Computed values

According to hybrid DFT (HSE06), a vacant O site near the interface of amorphous Al2O3 on bixbyite-phase In2O3(001) (3-coordinated site (all Al) in amorphous Al2O3, 3.1 Å away from interface 2) (remark: one site in one model; this method missed its lab check) has an isotropic 27Al hyperfine splitting constant of the atom bearing the most spin density, in the +1 charge state of 796.6 MHz.